Computed values

LaNi2P2 (space group P4/nmm) was studied in r2SCAN, where its calculated density equals 6.85 g/cm3, its energy above the lowest-energy combination of other phases equals 9 meV atom⁻¹, its cohesive energy of the solid equals 5.07 eV atom⁻¹ and its density of states at the Fermi level equals 0.41 per eV per atom.
Within PBE, tetragonal Cs4TiTe4 (space group P-42_1c) is found to have a calculated density of 3.85 g/cm3, an energy above the lowest-energy combination of other phases of -9 meV atom⁻¹ and a cohesive energy of the solid of 2.98 eV atom⁻¹.
Within r2SCAN, tetragonal Sr2LaMn2O7 (space group I4mm) is found to have a calculated density of 5.96 g/cm3, an energy above the lowest-energy combination of other phases of 20 meV atom⁻¹, a cohesive energy of the solid of 5.70 eV atom⁻¹ and a density of states at the Fermi level of 0.08 per eV per atom.
AlU3O6(OH)6 (space group R-3) was studied in r2SCAN, where its calculated density equals 6.11 g/cm3, its energy above the lowest-energy combination of other phases equals 33 meV atom⁻¹ and its cohesive energy of the solid equals 5.56 eV atom⁻¹.
In the lab, TlAgSe (TiNiSi type, Pnma) shows a density of 8.93 g/cm³ (X-ray diffraction). tetragonal TlAgSe (space group P4/nmm) (NSP calculation) was studied in PBE, where its calculated density equals 8.10 g/cm3 and its cohesive energy of the solid equals 2.64 eV atom⁻¹.
Within r2SCAN, monoclinic Na2RuTaO6 (space group P2_1/c) is found to have a calculated density of 6.29 g/cm3.
Within r2SCAN+U, AgCo2F6 (space group P1) is found to have a calculated density of 4.81 g/cm3 and an energy above the lowest-energy combination of other phases of 32 meV atom⁻¹.
Within PBE, cubic BaCa (space group Pm-3m) is found to have a calculated density of 2.79 g/cm3, an energy above the lowest-energy combination of other phases of 33 meV atom⁻¹, a cohesive energy of the solid of 1.86 eV atom⁻¹ and a density of states at the Fermi level of 1.83 per eV per atom.
Within r2SCAN+rVV10, RbCa2InI6 (space group P21/m) is found to have a calculated density of 4.36 g/cm3, an energy above the lowest-energy combination of other phases of 12 meV atom⁻¹ and a cohesive energy of the solid of 3.22 eV atom⁻¹.
hexagonal WOs2Rh2 (space group P6_3/mmc) was studied in r2SCAN, where its calculated density equals 17.96 g/cm3, its cohesive energy of the solid equals 7.04 eV atom⁻¹ and its density of states at the Fermi level equals 0.86 per eV per atom.
Within r2SCAN, orthorhombic Na2YbCdSb2 (space group Pmc2_1) is found to have a calculated density of 5.78 g/cm3, an energy above the lowest-energy combination of other phases of -21 meV atom⁻¹ and a cohesive energy of the solid of 2.45 eV atom⁻¹.
Within PBE, orthorhombic NiGeP2 (space group Immm) is found to have a calculated density of 5.02 g/cm3, an energy above the lowest-energy combination of other phases of 118 meV atom⁻¹, a cohesive energy of the solid of 4.05 eV atom⁻¹ and a density of states at the Fermi level of 0.35 per eV per atom.
Within r2SCAN+U, tetragonal MnB2O4 (space group I-4) is found to have a calculated density of 3.82 g/cm3.
Within r2SCAN, tetragonal LuPt2Si2 (space group I4/mmm) is found to have a calculated density of 12.34 g/cm3, an energy above the lowest-energy combination of other phases of 62 meV atom⁻¹, a cohesive energy of the solid of 6.02 eV atom⁻¹ and a density of states at the Fermi level of 0.52 per eV per atom.
monoclinic Rb2AuInI6 (space group Cm) was studied in r2SCAN+rVV10, where its calculated density equals 4.91 g/cm3, its energy above the lowest-energy combination of other phases equals 53 meV atom⁻¹ and its cohesive energy of the solid equals 2.58 eV atom⁻¹.
trigonal Mn2PtTe3I2 (space group P-3m1) was studied in r2SCAN+rVV10, where its calculated density equals 6.56 g/cm3, its energy above the lowest-energy combination of other phases equals 47 meV atom⁻¹ and its cohesive energy of the solid equals 3.49 eV atom⁻¹.
hexagonal CoPdAs (space group P-62m) was studied in r2SCAN, where its calculated density equals 9.94 g/cm3, its energy above the lowest-energy combination of other phases equals 85 meV atom⁻¹, its cohesive energy of the solid equals 4.09 eV atom⁻¹ and its density of states at the Fermi level equals 0.30 per eV per atom.
Within r2SCAN, tetragonal Ba2ScRuO6 (space group I4/mmm) is found to have a calculated density of 6.36 g/cm3, an energy above the lowest-energy combination of other phases of 9 meV atom⁻¹ and a cohesive energy of the solid of 5.90 eV atom⁻¹.
Heusler Au2MnAl was studied in r2SCAN, where its calculated density equals 12.25 g/cm3, its energy above the lowest-energy combination of other phases equals 16 meV atom⁻¹, its cohesive energy of the solid equals 3.78 eV atom⁻¹ and its density of states at the Fermi level equals 0.36 per eV per atom.
tetragonal Ti2OTe2 (space group I4/mmm) was studied in r2SCAN+D4, where its calculated density equals 5.37 g/cm3 and its density of states at the Fermi level equals 0.36 per eV per atom.
When C (hexagonal, P63/mmc) is measured, the density is 2.25 g/cm³ (293 K). Within r2SCAN+D3, orthorhombic C (space group Fmmm) is found to have a calculated density of 2.24 g/cm3, an energy above the lowest-energy combination of other phases of 2 meV atom⁻¹ and a density of states at the Fermi level of 0.01 per eV per atom.
tetragonal Rb2CuAgC4 (space group I4/mmm) was studied in r2SCAN, where its calculated density equals 3.14 g/cm3, its energy above the lowest-energy combination of other phases equals 316 meV atom⁻¹ and its cohesive energy of the solid equals 4.56 eV atom⁻¹.
orthorhombic CsCu4Sb2 (space group Cmmm) was studied in r2SCAN+rVV10, where its calculated density equals 6.48 g/cm3, its energy above the lowest-energy combination of other phases equals 94 meV atom⁻¹, its cohesive energy of the solid equals 3.37 eV atom⁻¹ and its density of states at the Fermi level equals 0.33 per eV per atom.
MgMn2O4 (space group I41/amd) was studied in PBE, where its calculated density equals 4.20 g/cm3, its energy above the lowest-energy combination of other phases equals -11 meV atom⁻¹ and its cohesive energy of the solid equals 5.08 eV atom⁻¹.